PBE predicts that IrRu2 [P-3m1] has a mean atomic volume of 14.1 Å^3/atom.
PBE predicts that Ge2MoSi2Ti [F222] has a calculated bandgap energy of 0.00 eV.
PBE+D3 predicts that C2GeSi [P-6m2] has a direction-averaged hole mass m_h (harmonic mean) of 0.551 m_e.
PBEsol predicts that Ti2Pt2GeSi [P-4m2] (+6.75% shear strain between [001] and [110]) has a mean nearest-neighbour distance of 2.508 Å, a minimum first-shell distance around Ti of 2.500 Å and a longest center-to-vertex distance in the Ti coordination polyhedron of 2.607 Å.
GLLB-SC gives zinc blende aluminium phosphide [F-43m] (+2% uniaxial strain along [001]) a CBM effective mass of 0.34 m_e.
PET-OMAD-S (machine-learned potential) gives AlPt2Ti [P4mm] (remark: without LO-TO splitting) a maximum zone-center phonon frequency (no LO-TO splitting) of 308 1/cm.
PBEsol gives TiSb2 (titanium diantimonide) [I4/mcm] (+1.5% biaxial strain in the (001) plane) (remark: doubtful) a phonon-limited basal-plane resistivity at 300 K of 59.65 μΩ·cm, a phonon-induced electrical resistivity in the c direction at 300 K of 40.02 μΩ·cm, an e-ph coupling constant of 0.116 and a conduction-electron mean free path at 300 K of 16.23 nm.
PBEsol predicts that Ga4PAsSb2 [I-42m] has a crystallographic density D_x of 5.254 g cm⁻³, a mean nearest-neighbour distance of 2.466 Å, an a-axis lattice constant of 5.829 Å, a lattice constant c of 11.69 Å and an average Ga-site bond length (4 nearest neighbors) of 2.529 Å.
PBEsol gives hexagonal diamond Si [P63/mmc] (at 4 GPa) a G_H of 61.12 GPa, an E_VRH of 154.8 GPa, an elastic stiffness c11 of 203.8 GPa, an elastic stiffness c12 of 69.47 GPa and an elastic stiffness c13 of 53.50 GPa. Measurements on Si (Fd-3m) at ambient pressure find a shear modulus of 67 GPa (polycrystal, 298 K). Measurements on Si (phase not stated) at ambient pressure find a Young's modulus of 165 GPa (melt-infiltrated phase in SiC/SiC composite matrix, nanoindentation).
r2SCAN gives Cu3Sn [Pm-3m] a calculated bandgap energy of 0.00 eV. Experiment gives Cu3Sn (phase not stated) a band gap of 0 eV (a metal, no gap).
PBEsol predicts that NRuZr2 [P63/mmc] has a density of states within about 0.2 eV of the Fermi energy of 0.406 states/eV per atom, a G_H of 85.06 GPa, an E_VRH of 224.2 GPa, an elastic stiffness c11 of 339.2 GPa, an elastic stiffness c12 of 115.8 GPa and an elastic stiffness c13 of 139.0 GPa.
PBEsol gives BCNbV [R3m] a density of states within about 0.2 eV of the Fermi energy of 0.472 states/eV per atom, a Fermi-surface average of v_F of 3.698 10⁵ m/s, a G_H of 170.8 GPa, an E_VRH of 425.5 GPa, an elastic stiffness c11 of 494.5 GPa and an elastic stiffness c12 of 164.1 GPa.